Simulation summary

DFT-HSE06 gives La2InGaO6 (No. 14) an energy of mixing from LaInO3 and LaGaO3 in the Pnma structure of 15.76 meV/atom.